{"formula": "NbMoCN", "sg": "R3m", "case": "at 2.5 gigapascals", "xc": "optB86b-vdW", "average volume per atom [A^3/atom]": 10.8}